{"compound": "IrNi5Zr2", "space_group": "Pbam, no. 55", "method": "r2SCAN", "volume per atom [Å³ per atom]": 13.3}